Mo-for-Ti substitution at the (011) twin interface in TiSi2 with the C54 structure, substituting on the most open Ti site, one solute atom per 1.13 nm², with a the shortest axis and c the longest by DFT (r2SCAN) (remark: not checked against measurements) → E_seg vs. substitutional solute in bulk TiSi2 (E_seg < 0: segregation favored) 0.23 eV